DFT results

Calculations on B2V (space group R-3m, #166) (+1.6% [0001] uniaxial strain) with DFT-r2SCAN yield an average strain perpendicular to the loading direction of -0.289 %. Calculations on Cd3Mg2Se3Te3Zn (space group Cm, #8) with DFT-PBEsol (remark: doubtful) yield a static dielectric constant κ of 10.3. Calculations on B4N5Sc (space group I-4m2, #119) with GFN1-xTB (tight binding) yield a V/N of 6.8 Å³/atom. With HLE16, we obtain for Ba2Bi2O2Te3 (space group C2/m, #12) (remark: doubtful) a m_e* of 0.41 mₑ. With r2SCAN+D3(BJ), we obtain for S3Se2TeTi3 (space group R3, #146) (+2.4% [0001] uniaxial strain) a softest optical mode frequency at q = 0 (negative if unstable) of 101.3 1/cm. With PET-OMAD-S (machine-learned potential), we obtain for As2Ga (space group Pa-3, #205) a Hill shear modulus of 23.36 GPa, a Young's modulus E in the Hill approximation of 62.73 GPa, a C11 of 96.83 GPa, a C12 of 51.14 GPa, a C44 of 23.72 GPa and a Poisson's ratio (Voigt–Reuss–Hill average) of 0.343. Calculations on InB3P2As2 (space group Cm) with PET-OMAD-S (machine-learned potential) yield a θ_D from elastic constants of 517.5 K. With DFT-HSE06, we obtain for Mg2Rh (space group C2/c, #15) a softest optical mode frequency at q = 0 (negative if unstable) of 74.31 1/cm. With optB86b-vdW, we obtain for AuBa2 (space group P-3m1, #164) (remark: without LO-TO splitting) a top zone-centre optical mode of 89 1/cm. With r2SCAN+SOC, we obtain for Hf2NbAlC4 (space group Pmmm) a computed electronic band gap of 0.00 eV. Calculations on CoMn (space group Pm-3m, #221) (+3.6% biaxial (110) strain at constant perpendicular cell length) with DFT-PBEsol yield a total magnetic moment per atom of 2.02 μB/atom. With DFT-r2SCAN, we obtain for InGa3P2Sb2 (space group C2) a unit-cell parameter a of 13.05 Å, a b lattice parameter of 5.902 Å, a c of 5.912 Å, a ρ of 5.120 g/cm^3, an average nearest-neighbor distance ⟨d_NN⟩ of 2.469 Å and a β (conventional cell) of 116.3 deg.